1. cubic Ge₃Pb₅ in P-43m, #215: DFT-r2SCAN volume per atom 34.3 Å³/atom
2. cubic Li₂YZr in Fm-3m, #225: WC volume per atom 21.4 Å³/atom